Task: estimate the HSE06 result for the (021) surface of CaNi2O3(O2) [Pmmn] (ending in 2 O over O, from the bulk band edges).
Answer: electron affinity 4.80 eV

Q: What does r2SCAN with HSE06 band edges give for calcium-site cerium (CeCa) in calcium zirconium oxide Ca2Zr3O8 [C2/m, no. 12] (remark: further charges may be stable)?
A: The zero-phonon energy for hole capture at a centre of charge +1 is 2.81 eV, the relaxation energy for hole capture in charge state +1 is 0.98 eV, the average phonon energy for hole capture in charge state +1 is 64 meV, the lower bound on the HR factor for hole capture at charge +1 is 15.3, the classical NMP hole-capture barrier (initial charge state +1) is 0.86 eV and the emission peak energy for radiative hole capture in charge state +1 is 1.83 eV.

Task: estimate the r2SCAN+rVV10 with HSE06 band edges result for cadmium-site lithium (LiCd) in copper cadmium aluminum telluride CuCdAlTe3 [Cm, no. 8].
Answer: unpaired-electron count n_unp at a net charge of 0 1 and unpaired-electron count n_unp at a net charge of -1 0.00

Q: What does r2SCAN+rVV10 with HSE06 band edges give for a tellurium-on-cadmium antisite (TeCd) in Cd3Te2Se [Cc, no. 9] (Wyckoff position 4a at (0.0, 0.24, 0.52), chemical potentials most favourable to the defect)?
A: The formation energy in the +2 charge state with the Fermi level at the valence band maximum is 0.91 eV, the formation energy in the +1 charge state with the Fermi level at the valence band maximum is 1.04 eV, the formation energy in the 0 charge state with the Fermi level at the valence band maximum is 1.67 eV, the formation energy in the -1 charge state with the Fermi level at the valence band maximum is 2.95 eV and the formation energy in the -2 charge state with the Fermi level at the valence band maximum is 4.34 eV.